DFT results

Crystal  Case  Functional  Remark  C_Q(¹⁷O) [MHz]
amorphous-phase InGaZnO<sub>4</sub>  O atom (bonded to 2 In and 2 Ga at 1.93 to 2.44 Å), undefected host, quenched structure no. 6  HSE06 on r2SCAN geometries  such values missed their lab check; a learned potential made the glass  3.87